With r2SCAN+rVV10, we obtain for C₁₀H₈Br₂CdCl₂N₂ (P2₁/c) a shear modulus of 5.6 GPa, a modulus of elasticity of 15.1 GPa, a Poisson's ratio of 0.35, a ρ of 2.58 g/cm^3, a bulk modulus (K) of 15.3 GPa and an A^U of 3.5.

With r2SCAN, we obtain for intermetallic La₃Ir₄Ga₂ (C2/m) a shear modulus of 27.7 GPa, a modulus of elasticity of 76.9 GPa, a Poisson's ratio of 0.39, a ρ of 11.4 g/cm^3, a bulk modulus (K) of 113 GPa and an A^U of 0.46.

With r2SCAN, we obtain for the calcium rhodium zinc germanide CaRhZnGe₂ (I-4m2) a shear modulus of 37.5 GPa, a modulus of elasticity of 99.1 GPa, a Poisson's ratio of 0.32, a ρ of 6.47 g/cm^3, a bulk modulus (K) of 91.3 GPa and an A^U of 0.30.

With r2SCAN, we obtain for Rh4Zn3Ge (P4/mmm) a shear modulus of 90.7 GPa, a modulus of elasticity of 237 GPa, a Poisson's ratio of 0.31, a ρ of 10.6 g/cm^3, a bulk modulus (K) of 205 GPa and an A^U of 0.15.